First-principles data

ScInGa2O6 (P-3m1), (10-10) surface plane, 5.7-Å-thick slab by GGA-PBE => electron affinity χ 4.6 eV
GeSb2STe3 (R3m), nanosheet, 1-layer by vdW-DF-cx (remark: doubtful) => electron affinity χ 5.0 eV
InGaNAs (P3m1), (11-20) surface, 3.8 Å film by GGA-PBE => electron affinity χ 3.5 eV
MgO (Fm-3m), (001) surface plane, 12.6-Å-thick slab by PBE+D3 => electron affinity χ 1.0 eV; vs experiment: MgO (Fm-3m): electron affinity 1 eV
PbZnO2 (P2_1/m), (010) surface plane, 12.9-Å-thick slab by GGA-PBEsol (remark: doubtful: the cells may differ in a second way, such as a distortion that only some of them made, so their differences needn't come from the stated change) => electron affinity χ 3.0 eV
ZrSnS4 (P2/m), nanosheet, 3 monolayers by r²SCAN => electron affinity χ 6.4 eV
Al3PAs2 (P3m1), (11-20) surface, 4.0 Å film by GGA-PBE => electron affinity χ 3.7 eV
Ga8TeSe3S4, sheet by HSE06 (remark: doubtful) => electron affinity χ 3.5 eV
In2AlGaSe2Te2, sheet by WC => electron affinity χ 4.5 eV
tetragonal ZrO2, (100) surface plane, 5.4-Å-thick slab by r²SCAN => electron affinity χ 1.9 eV; vs experiment: ZrO2 (phase not stated): electron affinity 2.07 eV
Al2S3 (R-3c), (0001) surface plane, 5.4-Å-thick slab by optB86b-vdW => electron affinity χ 4.0 eV
CuGaSeTe (Cc), (010) surface, 8.2 Å film by GGA-PBE => electron affinity χ 3.9 eV